Simulation summary

crystal; space group; case; theory; remark; ⁹¹Zr anisotropic hyperfine coupling constant b (A∥ = a + 2b) [MHz]
monoclinic ZrO₂; -; lanthanum-for-zirconium substitution (La(Zr)), charge 0, spin 1/2, about C1 symmetry, nucleus: Zr with 7 O at 2.03 to 2.47 Å, 2.05 Å from the atom with the most spin; PBEsol on HSE06 geometries; "a lower, rearranged state exists; the isotropic part lacks core polarization"; 0.60
monoclinic ordered Hf₀.₅Zr₀.₅O₂; Pc, monoclinic; native oxygen interstitial adjacent to a hydrogen interstitial defect (Oᵢ–Hᵢ), polar orthorhombic phase, Hf and Zr in alternate (001) planes, charge 0, spin 1/2, about C1 symmetry, nucleus: Zr with 8 O at 2.08 to 2.25 Å, 2.23 Å from the atom with the most spin; PBEsol on HSE06 geometries; "this charge is never the stable one; the isotropic part lacks core polarization"; 0.66